Task: estimate the HSE06 result for AlAs2Cl2Cu9Li4 [P4mm, No. 99].
Answer: theoretical band gap E_g 0.0 eV

Task: estimate the r2SCAN+U result for Fe7O8 [P-1, No. 2].
Answer: cell volume per atom 11 Å^3/atom

In the lab, AlPO4 (berlinite, P3121) shows a bulk modulus of 36 GPa (single crystal, isothermal, K' assumed 4, diamond anvil cell XRD).
Q: What does r2SCAN+rVV10 give for AlPO4 (aluminum phosphate) [I-4, No. 82]?
A: The incompressibility is 22 GPa.

Q: What does PBEsol give for TiV2Al [I4/mmm]?
A: The cell volume per atom is 14 Å^3/atom.

Q: What does HSE06 give for As2BGa [I-42d, No. 122]?
A: The theoretical band gap E_g is 1.5 eV.

Task: estimate the r2SCAN+U, by a search for non-collinear orders result for FeCrO3 [R3c].
Answer: total magnetic moment allowing for noncollinear order 0.00 μB per formula unit

Q: What does r2SCAN give for Lu2ZnO4 [Fd-3m]?
A: The cell volume per atom is 13 Å^3/atom.

Experiment gives MoB (β, Cmcm) a density of 8.4 g/cm³.
Q: What does r2SCAN give for beta-MoB [Cmcm] (no spin)?
A: The ρ_calc is 8.61 g cm⁻³, the cohesive energy is 6.42 eV atom⁻¹ and the N(E_F) is 0.427 per eV per atom.

Task: estimate the G0W0 from HSE06 with spin-orbit coupling result for BiInTe3 [P21/m].
Answer: signed inversion gap at the G0W0 level (negative when bands are inverted) 0.89 eV and energy margin of the class assignment at the G0W0 level 0.89 eV

Q: What does r2SCAN give for the (010) surface of Pt2MoO7 [P21/c] (remark: perhaps lowered by a distortion)?
A: The γ_surf is 1.4 J m-2.

Task: estimate the G0W0 from HSE06 result for IInNi3O8 [R-3m, No. 166] (start: HSE06).
Answer: G0W0 quasiparticle band gap with an HSE06 starting point 3.39 eV, smallest same-spin direct gap from G0W0 on top of HSE06 3.40 eV, CBM spin splitting ΔE_CBM (G₀W₀/HSE06) 0.00 eV and VBM exchange splitting ΔE_ex (G₀W₀/HSE06) 0.00 eV

Q: What does r2SCAN+rVV10 give for FO4Sn2V [P21, No. 4]?
A: The largest local moment is 1.45 μ_B, the magnetization is 0.00 T and the ferromagnetic stabilization energy relative to the lowest competing magnetic order is -3 meV per magnetic atom.

Task: estimate the r2SCAN+rVV10 result for Al3BiTe3 [Cm, No. 8].
Answer: ρ_calc 5.08 g cm⁻³, ΔE vs. competing phases 12 meV per atom and cohesive energy 3.41 eV atom⁻¹

Task: estimate the r2SCAN+rVV10 result for CsInTe2 [C2/c, No. 15].
Answer: formation energy per atom -0.9 eV atom⁻¹

Q: What does r2SCAN+rVV10 give for BaSn2As2 [P63/mmc]?
A: The magnetic moment is 0.0 Bohr magnetons per atom.

Task: estimate the r2SCAN result for Ca2Ge2O8 [P-1, No. 2].
Answer: cell volume per atom 14 Å^3/atom